When Ga3AlPAs3 (R3m) (+2% biaxial strain in the (0001) plane, other dimensions held) is calculated with PBEsol, the mean nearest-neighbour distance is 2.443 Å, the d_min(Ga–first shell) is 2.371 Å and the longest Ga–neighbour distance in the first coordination sphere is 2.477 Å. We ran PBEsol on Ti2N2O (Cmc21, no. 36) ((010) biaxial strain, ε_∥ = +1.5%, ε_⊥ = 0) and found that its mean nearest-neighbour distance is 1.857 Å, its d_min(O–first shell) is 1.827 Å and its longest O–neighbour distance in the first coordination sphere is 1.827 Å. When a 2D form of Sn2Ge2SSe3 (+1% in-plane biaxial strain) is calculated with rev-vdW-DF2, the mean nearest-neighbour distance is 2.593 Å, the thickness excluding van der Waals radii is 8.298 Å, the d_min(Ge–first shell) is 2.414 Å and the longest Ge–neighbour distance in the first coordination sphere is 2.663 Å. When TaNbW2Se8 (P-6m2, no. 187) (-1.5% [11-20] uniaxial strain, lateral dimensions fixed) is calculated with r2SCAN+D3(BJ), the mean nearest-neighbour distance is 2.553 Å, the d_min(Se–first shell) is 2.536 Å and the longest Se–neighbour distance in the first coordination sphere is 2.578 Å. When Cu2InSb (Pmma, no. 51) (constrained to the Ni2InSb lattice) is calculated with PBE, the mean nearest-neighbour distance is 2.588 Å and the average of the 8 shortest interatomic distances from the Cu site is 2.615 Å. We ran PBEsol on Ba2NiMoO6 (Fm-3m, no. 225) (constrained to the Sr2NiMoO6 lattice) and found that its mean nearest-neighbour distance is 2.085 Å and its average of the 12 shortest interatomic distances from the Ba site is 2.760 Å. We ran r²SCAN on ordered Hf0.25Zr0.75N (C2/m, no. 12) (-3% [100] uniaxial strain, lateral dimensions fixed) and found that its mean nearest-neighbour distance is 2.234 Å, its d_min(Zr–first shell) is 2.256 Å and its longest Zr–neighbour distance in the first coordination sphere is 2.297 Å. When a 2D form of ordered Hf0.5Zr0.5S2 (+6% in-plane biaxial strain) is calculated with r²SCAN, the mean nearest-neighbour distance is 2.596 Å, the thickness excluding van der Waals radii is 2.671 Å, the d_min(Zr–first shell) is 2.614 Å and the longest Zr–neighbour distance in the first coordination sphere is 2.629 Å.